Simulation summary

Al4Si4Te3Se (Pm)
functional: DFT-LDA
remark: doubtful: it includes the strain energy of another functional's geometry
excess enthalpy over a mechanical mixture of R-3m AlSiTe and R-3m AlSiSe: 3.938 meV/atom